Within PBEsol, the band of the Si-O stretch of OH bonded to Si (mixed with the bend of OH bonded to Si; motion of the slab's own bonds; the higher in wavenumber of 2 such; 2 modes per cell) at the reacting site after the step O-H* + Hf(MeCp)2Me(OMe) → O-Hf(MeCp)2Me* + MeOH on α-cristobalite SiO2(101) with 4.9 single silanols per nm² (1.6 nm² cell) (remark: not checked against measurements; the product may have lower forms) is found to have an IR intensity per cell with the field normal to the surface of 1.6 km/mol.